Simulation summary

Crystal & System & Method & Remark & Electron work function [eV] \\
\hline
CaSn4Se6 & (100) film, about 9 Å thick (on the ordered crystal's own axes), with S for the outermost Se & rev-vdW-DF2 & - & 4.86 \\
Rh5Ni & (110) film, about 8 Å thick ({100} on the underlying cubic axes), with Co for the outermost Ni & DFT (r2SCAN) & doubtful & 4.99 \\